DFT-PBEsol gives monoclinic Gd2O3 (-1.2% (001) biaxial strain) a net spin moment of 2.80 Bohr magnetons per atom.
DFT-r2SCAN predicts that orthorhombic CaNiB3O7 in #67 has a net spin moment of 0.08 Bohr magnetons per atom.
DFT (LDA) predicts that cubic EuTe in #225 has a net spin moment of 3.48 Bohr magnetons per atom.
WC gives hexagonal La2MoN2O2 in #187 (at 1.5 gigapascals) a net spin moment of 0.14 Bohr magnetons per atom.
TPSS gives cubic CoMn in #221 a net spin moment of 2.03 Bohr magnetons per atom.
PBE+U predicts that cubic CsMnF3 in Pm-3m has a net spin moment of 0.00 Bohr magnetons per atom.
AM05 gives tetragonal Fe4CoPd5 in #123 a net spin moment of 1.52 Bohr magnetons per atom.
DFT-PBE gives hcp Tm in #194 (-1% strain applied along the [11-20] axis) a net spin moment of 1.14 Bohr magnetons per atom. As measured, unstrained Tm (P63/mmc) has a saturation moment per atom of 7.14 μB (extrapolated to 0 K).
DFT-r2SCAN gives NaTi2V6O13 in P1 a net spin moment of 0.41 Bohr magnetons per atom.
DFT-r2SCAN gives hexagonal MoReTe4 in #187 a net spin moment of 0.17 Bohr magnetons per atom.
DFT-PBE predicts that hexagonal Y2Ni12P7 in #174 has a net spin moment of 0.00 Bohr magnetons per atom.
SCAN predicts that hexagonal MnTe in #194 (at 1 gigapascals) has a net spin moment of 0.00 Bohr magnetons per atom.
RPBE predicts that tetragonal Pb2CoN2 in #139 (remark: not the ground state) has a net spin moment of 0.45 Bohr magnetons per atom.
vdW-DF2 gives tetragonal Co7PtPd6 in #123 (at 12 gigapascals) a net spin moment of 1.07 Bohr magnetons per atom.
DFT-PBEsol gives rhombohedral TiBiFe2O6 in #146 a net spin moment of 0.01 Bohr magnetons per atom.
DFT-PBE gives orthorhombic CeAu4Si2 in #65 (+1.5% (100) biaxial strain) a net spin moment of 0.11 Bohr magnetons per atom.
PBE+U predicts that Sr3Cr2WO9 in P63/mmc has a net spin moment of 0.00 Bohr magnetons per atom.
DFT-PBEsol gives tetragonal BaTi2HfO6 in #121 a net spin moment of 0.20 Bohr magnetons per atom.
MS2 gives tetragonal MnPd5Ni6 in #123 a net spin moment of 0.88 Bohr magnetons per atom.
DFT-PBEsol predicts that tetragonal FePdNiPt in #123 has a net spin moment of 1.13 Bohr magnetons per atom.
DFT-PBEsol predicts that rhombohedral ordered Ta0.25Nb0.75Co2 in #160 has a net spin moment of 0.14 Bohr magnetons per atom.
DFT-PBE gives monoclinic HfTiVN3 in #15 (remark: doubtful) a net spin moment of 0.10 Bohr magnetons per atom.
SCAN predicts that tetragonal CrZrHfN3 in #107 (at the lattice parameters of CrTiHfN3) has a net spin moment of 0.32 Bohr magnetons per atom.
DFT-PBEsol predicts that orthorhombic Co3Pd in #44 has a net spin moment of 1.36 Bohr magnetons per atom.